glassy AlOF, ligand transfer F* + SiCl(CH3)3 → Cl* + SiF(CH3)3, which hands Cl to a top Al atom (originally bonded to 4 F and 2 O), 1.39 nm² cell by HSE06-D3(BJ)//r2SCAN+rVV10 (remark: r2SCAN+rVV10 missed its lab check on barriers; one site of one small amorphous model; the starting site has a lower form) => activation energy E_a, referenced to the adsorbed state 1.16 eV, apparent activation barrier relative to the separated reactants 0.43 eV, reverse reaction barrier with the products still adsorbed 1.85 eV
amorphous mixed oxide of indium, gallium and zinc in the atomic proportions 1:3:6, O atom (bonded to 1 Ga and 3 Zn at 1.87 to 2.11 Å), defect-free, quenched sample 7 by HSE06 on r2SCAN geometries (remark: such values missed their lab check; a learned potential made the glass) => NQCC C_Q for ¹⁷O 2.79 MHz
Mo(acac)3 on Mo(110) with 24.0 preadsorbed B atoms per nm², 1.75 nm² cell, acac: acetylacetonate by rev-vdW-DF2 (remark: this method missed its lab check on clean surfaces; the search may have missed a lower arrangement of the layer) => surface binding energy of the adsorbate, E_b (negative if bound) -2.24 eV
wurtzite CdS in P63mc, Pt substitutional on Cd by hybrid DFT (HSE06) => zero-phonon transition energy for electron capture by the q = +1 defect 1.43 eV, Franck–Condon relaxation energy on electron trapping by the +1 charge state 0.36 eV, average vibrational quantum for electron capture by a centre of charge +1 28 meV, lower bound on the Huang–Rhys factor S for electron capture in charge state +1 13.0, configuration-coordinate crossing-point barrier for electron capture by the +1 charge state 0.79 eV, luminescence peak if a centre of charge +1 captures an electron radiatively 1.07 eV
monoclinic HfO2, Ta substitutional on Hf next to a Sn substitutional on Hf, charge 0, spin 1/2, about C1 symmetry, nucleus: O with 1 Ta at 2.10 Å, 2 Hf at 2.14 to 2.23 Å and 1 Sn at 2.41 Å, 2.41 Å from the atom with the most spin by PBEsol on HSE06 geometries (remark: this charge is never the stable one; the sign means little, as η is near 1) => e²qQ/h for ¹⁷O 0.97 MHz
clean ZrN(100), etch step *NH2 + *NH → *N + NH3(g) (NH3 forming from NH2 and a neighbouring NH; once the site has reacted with 3 HCl), 1.36 nm² cell by rev-vdW-DF2//r2SCAN+rVV10 (remark: not checked against measurements; its electronic state is in doubt) => desorption energy of the volatile product 1.29 eV
α-cristobalite SiO2(101) with 4.9 single silanols per nm², reaction O-Mn(EtCp)* + H2S → O-Mn(SH)* + EtCpH (co-reactant's ligand exchange; following O-H* + Mn(EtCp)2 → O-Mn(EtCp)* + EtCpH; the grafted Mn is bonded to one O and one OH of the surface), 1.63 nm² cell by transition-state theory on r2SCAN+rVV10 (remark: this method missed its lab check on barriers; the products lie above the transition state) => log10(rate/s⁻¹) per free site from the gas at 1 Torr, 100 °C 3.3, log10(rate/s⁻¹) per free site from the gas at 1 Torr, 200 °C 3.1, log10(rate/s⁻¹) per free site from the gas at 1 Torr, 300 °C 2.9, log10(rate/s⁻¹) per free site from the gas at 1 Torr, 400 °C 2.9, log10 k_ads→TS (k in s⁻¹) at 100 °C 7.3, log10 k_ads→TS (k in s⁻¹) at 200 °C 8.2
amorphous In-Zn oxide (In:Zn = 1:3), O atom (bonded to 3 In and 1 Zn; 3.12 Å from the defect) at an O vacancy (charge 0; the missing O was bonded to 2 In and 2 Zn; nearest metals In at 1.5 Å, In at 2.0 Å, Zn at 2.5 Å, Zn at 2.9 Å and Zn at 3.0 Å) by HSE06 on r2SCAN geometries (remark: such values missed their lab check; a learned potential made the glass; includes a lasting rearrangement of the glass) => NQCC C_Q for ¹⁷O 2.39 MHz